DFT results

With r2SCAN+rVV10, we obtain for a Cl atom (bonded to B, and to Cu of the surface; one of 2 alike) of intact adsorbed BCl3 on adsorbate-free Cu(100) (coverage 0.99 per nm²) a bond length Cl-B of 1.85 Å, a bond length Cl-Cu (to the surface) of 2.51 Å and a height above the adsorbate-free surface's top heavy atom of 2.6 Å. Calculations on a Cl atom (bonded to B) of intact adsorbed BCl3 on amorphous HfO2 with 6.7 F atoms/nm² (coverage 0.84 per nm²) with r2SCAN+rVV10 (remark: one small patch, and a learned potential made the glass; the surface is metastable, as it has a lower form) yield a bond length Cl-B of 1.79 Å and a height above the adsorbate-free surface's top heavy atom of -0.9 Å.